compound	symmetry	functional	volume [A^3/atom]
Lu$_{2}$NO	R-3m, rhombohedral	MACE-MPA-0 (machine-learned potential)	13.0